Calculated properties

The band of the Si-O stretch of OH bonded to Hf and Si (one mode per cell) at the reacting site after the step O-HfCl(OH)2* + H2O → O-Hf(OH)3* + HCl (earlier: HfCl4 binds at O-H and loses Cl as HCl, then H2O replaces the grafted group's Cl with OH, releasing HCl (twice)) on α-cristobalite SiO2(101) with a single-silanol density of 4.9 nm⁻² (cell area 1.6 nm²) was studied in PBEsol (remark: not checked against measurements; the product may have lower forms), where its infrared intensity (per cell, field normal to the surface) equals 35 km/mol.